rhombohedral Mg<sub>2</sub>CoZn<sub>3</sub> (R-3m, no. 166) by PBEsol+DMFT -> largest lasting magnetic moment of any d shell in the paramagnetic regime 0.231 μ_B, max. d-shell μ<sub>inst</sub> 1.333 μ_B, mass enhancement m*/m 1.362
tetragonal MgPd<sub>5</sub>As (P4/mmm, no. 123) by PBEsol+DMFT -> largest lasting magnetic moment of any d shell in the paramagnetic regime 0.000 μ_B, max. d-shell μ<sub>inst</sub> 0.650 μ_B, mass enhancement m*/m 1.018
rhombohedral MnAlH<sub>6</sub> (R-3, no. 148) by PBEsol+DMFT -> largest lasting magnetic moment of any d shell in the paramagnetic regime 2.470 μ_B, max. d-shell μ<sub>inst</sub> 2.770 μ_B
CaLuRh2 (Cmmm) by PBEsol+DMFT -> largest lasting magnetic moment of any d shell in the paramagnetic regime 0.000 μ_B, max. d-shell μ<sub>inst</sub> 1.085 μ_B, mass enhancement m*/m 1.060
Sr2K2NiO2Te2 (I4/mmm) by PBEsol+DMFT (remark: not the ground state) -> largest lasting magnetic moment of any d shell in the paramagnetic regime 1.893 μ_B, max. d-shell μ<sub>inst</sub> 1.924 μ_B
monoclinic MoTeS<sub>4</sub> (P2/m, no. 10), +3% biaxial (100) strain at constant perpendicular cell length by PBEsol+DMFT -> largest lasting magnetic moment of any d shell in the paramagnetic regime 1.783 μ_B, max. d-shell μ<sub>inst</sub> 2.373 μ_B
triclinic KVOBr<sub>3</sub>Cl (P1, no. 1) by PBEsol+DMFT -> largest lasting magnetic moment of any d shell in the paramagnetic regime 0.023 μ_B, max. d-shell μ<sub>inst</sub> 1.564 μ_B
Ru2Rh (I4/mmm) by PBEsol+DMFT -> largest lasting magnetic moment of any d shell in the paramagnetic regime 0.130 μ_B, max. d-shell μ<sub>inst</sub> 1.604 μ_B, mass enhancement m*/m 1.210